Computed values

At the DFT (PBEsol) level, InAl$_{7}$N$_{5}$AsP$_{2}$ (Pm, No. 6) (uniaxial strain ∥ [010]: -1%) shows a lowest optical-branch frequency at the BZ center (negative for an imaginary mode) of 67.33 cm^-1.
According to DFT (r2SCAN), TlGeSbCl$_{6}$ (P312, No. 149) has a lowest optical-branch frequency at the BZ center (negative for an imaginary mode) of -115.2 cm^-1, an average high-frequency dielectric constant of 3.900 and an isotropically averaged refractive index n(λ → ∞) of 1.975.
According to DFT (PBEsol), ZrO2 (P42/nmc) (-1% biaxial strain in the (100) plane) has a lowest optical-branch frequency at the BZ center (negative for an imaginary mode) of 112.7 cm^-1, an orientation-averaged phonon thermal conductivity at 300 K of 6.474 W/m-K, a κ$_{lat}$ ⊥ c at 300 K of 7.238 W/m-K, a phonon thermal conductivity along the c-axis at 300 K of 4.944 W/m-K and a mean phonon thermal conductivity κ$_{ph}$ at 300 K, excluding phonon-isotope scattering of 6.501 W/m-K. As measured, unstrained ZrO2 (P42/nmc) has a thermal conductivity of 2.3 W/(m K) (TZP ceramic). As measured, unstrained ZrO2 (tetragonal, P42/nmc) has a thermal conductivity of 2.5 W/(m K) (ceramic, 293 K, Y2O3-stabilised (Y-TZP)).
According to SevenNet-0 (machine-learned potential), RbCrSe$_{2}$ (I$\bar{4}$m2, No. 119) (remark: doubtful: it relaxed to a cell whose proportions differ from the given one's by over 8%) has a lowest optical-branch frequency at the BZ center (negative for an imaginary mode) of 52.58 cm^-1.
According to DFT (r2SCAN), Cu$_{2}$MgGeS$_{2}$Te$_{2}$ (Fmm2, No. 42) (keeping the Cu$_{2}$CdGeS$_{2}$Te$_{2}$ lattice) has a lowest optical-branch frequency at the BZ center (negative for an imaginary mode) of 58.97 cm^-1.
At the DFT (PBEsol) level, MgPbZnSnTe4 (P2/m) shows a lowest optical-branch frequency at the BZ center (negative for an imaginary mode) of 25.62 cm^-1.
At the PET-OMat-S (machine-learned potential) level, InNiF6 (R-3) (+3% uniaxial strain along [0001]) shows a lowest optical-branch frequency at the BZ center (negative for an imaginary mode) of 123.5 cm^-1.
At the DFT (r2SCAN) level, ZrHfMo (P3m1) shows a lowest optical-branch frequency at the BZ center (negative for an imaginary mode) of 87.05 cm^-1.
According to DFT (r2SCAN), L12 TiPt$_{3}$ (Pm$\bar{3}$m, No. 221) (uniaxial strain ∥ [111]: -2%) has a lowest optical-branch frequency at the BZ center (negative for an imaginary mode) of 96.97 cm^-1.
At the DFT (PBEsol) level, Mg$_{2}$CdO$_{3}$ (P4$_{2}$/mmc, No. 131) shows a lowest optical-branch frequency at the BZ center (negative for an imaginary mode) of 35.41 cm^-1, an orientation-averaged phonon thermal conductivity at 300 K of 8.434 W/m-K, a κ$_{lat}$ ⊥ c at 300 K of 8.163 W/m-K, a phonon thermal conductivity along the c-axis at 300 K of 8.977 W/m-K and a mean phonon thermal conductivity κ$_{ph}$ at 300 K, excluding phonon-isotope scattering of 8.701 W/m-K.
According to MACE-MPA-0 (machine-learned potential), CuIn (P63/mmc) (-1.5% uniaxial strain along [1-100]) has a lowest optical-branch frequency at the BZ center (negative for an imaginary mode) of 92.27 cm^-1.
At the r2SCAN+D3(BJ) level, ZnAt$_{2}$ (P$\bar{3}$m1, No. 164) shows a lowest optical-branch frequency at the BZ center (negative for an imaginary mode) of 38.16 cm^-1.
At the SG4 level, ordered Ba$_{0.5}$Ca$_{0.5}$Se (P6$_{3}$/mmc, No. 194) shows a lowest optical-branch frequency at the BZ center (negative for an imaginary mode) of 54.13 cm^-1.
At the SevenNet-l3i5 (machine-learned potential) level, SrScZn$_{2}$Ga$_{2}$ (P$\bar{3}$m1, No. 164) shows a lowest optical-branch frequency at the BZ center (negative for an imaginary mode) of 78.94 cm^-1.
According to hybrid DFT (HSE06), ScAlSn (Cmcm) has a lowest optical-branch frequency at the BZ center (negative for an imaginary mode) of 76.28 cm^-1.
According to PET-OMat-S (machine-learned potential), ordered In$_{0.4}$Al$_{0.6}$As (R3m, No. 160) has a lowest optical-branch frequency at the BZ center (negative for an imaginary mode) of 35.00 cm^-1, an orientation-averaged phonon thermal conductivity at 300 K of 17.59 W/m-K, a κ$_{lat}$ ⊥ c at 300 K of 20.96 W/m-K, a phonon thermal conductivity along the c-axis at 300 K of 10.86 W/m-K and a mean phonon thermal conductivity κ$_{ph}$ at 300 K, excluding phonon-isotope scattering of 17.61 W/m-K.